Sr2CN2F2 (space group P-3m1), (11-20) slab, 8.0 Å film by GAM → ionization energy 3.95 eV
KHI2 (space group I4/mcm), (100) surface, 3.9 Å film by vdW-DF3-opt1 → ionization energy 6.46 eV
LiAuH2 (space group R-3m), (11-20) slab, 11.0 Å film by LDA → ionization energy 5.14 eV
SrScAgTe3 (space group P2_1/m), (001) slab, 9.5 Å film by HSE → ionization energy 5.50 eV
ordered Cd0.5Hg0.5S0.5Se0.5 (space group Pmn2_1), (100) slab, 4.2 Å film by GGA-PBEsol → ionization energy 5.75 eV
YTaN2O (space group Pmc2_1), (110) slab, 9.0 Å film by r2SCAN+rVV10 → ionization energy 4.62 eV
AgCdInSe3 (space group Cm), (010) slab, 10.7 Å film by r²SCAN → ionization energy 5.71 eV
Cu2O (space group Cmcm), (100) surface, 11.0 Å film by r²SCAN → ionization energy 5.29 eV; vs observed: Cu2O (Pn-3m): ionisation energy 5.15 eV (photoemission threshold)
HfSn2S3Se3, Pb substituting for Sn (next to 4 S and 2 Se) in a sheet, 16.7% Pb by r2SCAN+rVV10 → ionization energy 6.37 eV
Sn2PtS4Se2 (space group Cm), sheet, 2 layers by rVV10 (remark: doubtful) → ionization energy 6.20 eV
MgCd3Zn2S6, (10-10) film, about 12 Å thick ({11-20} on the underlying hexagonal axes), with Se for the outermost S by HSEsol → ionization energy 6.79 eV
RaSr2S3 (space group P-3m1), (10-10) surface, 11.3 Å film by HSE → ionization energy 3.83 eV